Simulation summary

With r2SCAN, we obtain for La<sub>Sc</sub> (site 2 of 2) in scandium sesquisulfide (Sc<sub>2</sub>S<sub>3</sub>) [Fddd, no. 70] (substituted fraction x = 1/16) a substitution energy of 0.07 eV.

Calculations on the (100) surface of CaNiSi3 [I4mm] (4.0 Å film) with PBEsol yield a surface formation energy of 1.24 J/m^2.